Calculated properties

tetragonal MgPd₉Al₂ (space group P4/mmm, No. 123) / DFT (r2SCAN) / mean Bader charge on magnesium atoms 1.62 e / mean Bader charge on palladium atoms -0.57 e / mean Bader charge on aluminum atoms 1.77 e